r2SCAN gives UFe2Si2 (space group I4/mmm) an ε<sub>2</sub> at 0.5 eV excluding the intraband (Drude) term of 43, an ε<sub>2</sub> at 0.75 eV excluding the intraband (Drude) term of 42, an ε<sub>2</sub> at 1 eV excluding the intraband (Drude) term of 33, an ε<sub>2</sub> at 1.25 eV excluding the intraband (Drude) term of 25, an ε<sub>2</sub> at 1.5 eV excluding the intraband (Drude) term of 20 and an ε<sub>2</sub> at 2 eV excluding the intraband (Drude) term of 18. r2SCAN predicts that orthorhombic HfPt<sub>6</sub>Zn<sub>5</sub> (space group Cmmm) has a N_5d(E<sub>F</sub>) of Hf in states/(eV·Hf atom) of 0.39, a N_5d(E<sub>F</sub>) of Pt in states/(eV·Pt atom) of 0.12 and a N_3d(E<sub>F</sub>) of Zn in states/(eV·Zn atom) of 0.006. r2SCAN predicts that orthorhombic ScRuCuIn (space group Pmmm) has a number of 5s electrons per indium atom in filled states of 1.1, an occupied In 5s band centre relative to E<sub>F</sub> of -6.72 eV, a number of 5p electrons per indium atom in filled states of 2.5 and an occupied In 5p band centre relative to E<sub>F</sub> of -3.35 eV. r2SCAN+rVV10 gives CsTiPS5 (space group P-1) a number of 5p electrons per cesium atom in filled states of 6.0, a VBM-referenced center of mass of the occupied Cs 5p partial DOS of -7.25 eV, a number of 3d electrons per titanium atom in filled states of 2.6, a VBM-referenced center of mass of the occupied Ti 3d partial DOS of -2.35 eV, a number of 3p electrons per phosphorus atom in filled states of 2.8 and a number of 3p electrons per sulfur atom in filled states of 4.6. r2SCAN predicts that K6ZnF12 (space group R-3) has a number of 3p electrons per potassium atom in filled states of 6.0, an occupied K 3p band centre relative to E<sub>F</sub> of -10.48 eV, a number of 3d electrons per zinc atom in filled states of 9.7, an occupied Zn 3d band centre relative to E<sub>F</sub> of -4.53 eV, a number of 2p electrons per fluorine atom in filled states of 5.6 and an occupied F 2p band centre relative to E<sub>F</sub> of -2.12 eV. r2SCAN predicts that BaAg2CuV2O8 (space group P-1) has a mean Bader charge on silver atoms of 0.70 e, a mean Bader charge on barium atoms of 1.65 e, a mean Bader charge on copper atoms of 1.28 e, a mean Bader charge on vanadium atoms of 2.21 e and a mean Bader charge on oxygen atoms of -1.10 e. r2SCAN predicts that Mn2AuC (space group R-3m) has a N_3d(E<sub>F</sub>) of Mn in states/(eV·Mn atom) of 0.47, a N_5d(E<sub>F</sub>) of Au in states/(eV·Au atom) of 0.077 and a N_2p(E<sub>F</sub>) of C in states/(eV·C atom) of 0.059. r2SCAN gives GaPO3Se (space group P1) an average volume of gallium atoms by Bader partitioning of 10.9 Å³, an average volume of phosphorus atoms by Bader partitioning of 5.5 Å³, an average volume of oxygen atoms by Bader partitioning of 17.5 Å³ and an average volume of selenium atoms by Bader partitioning of 36.9 Å³. HSE06 gives MgSnP2O7 (space group P-1) a calculated minimum direct energy gap of 4.81 eV, a calculated E<sub>gap</sub> with SO coupling of 4.77 eV and a calculated min. direct gap (incl. SOC) of 4.77 eV. r2SCAN+rVV10 predicts that CsAg3SeS (space group P3m1) has a shear modulus of 8.6 GPa, a Young's modulus of elasticity of 21.6 GPa, a Poisson ratio (ν) of 0.25, a mass per unit volume of 5.21 g/cm3, a bulk modulus −V(∂P/∂V) of 10.3 GPa and a universal anisotropy index A^U of 7.0. r2SCAN gives tetragonal Ta<sub>2</sub>Ir<sub>2</sub>AlSb (space group I-42d) an average volume of tantalum atoms by Bader partitioning of 15.1 Å³, an average volume of iridium atoms by Bader partitioning of 27.8 Å³, an average volume of aluminum atoms by Bader partitioning of 6.8 Å³ and an average volume of antimony atoms by Bader partitioning of 21.2 Å³. r2SCAN gives tetragonal V<sub>6</sub>MoRu (space group P4/mmm) a K<sub>0</sub> of 226 GPa.